Computed values

W5Sc in Cmmm
functional: HSE06
theoretical band gap: 0.00 eV

Mo3W in C2/m
functional: PBEsol
density of states within about 0.4 eV of the Fermi level: 0.619 states/eV per atom

BeAg2TiSe4 in I-4
functional: TPSS
theoretical band gap: 1.08 eV

YScSbAsO8 in I-4m2
functional: HISS
electron effective mass: 0.58 m_e